- Sc₂SnS₄ (P4/mmm, no. 123): PET-OMat-S (machine-learned potential) B_0 72 GPa